Calculated properties

SnPb4Se5 in R-3m by HSE06 => calculated smallest direct gap 0.521 eV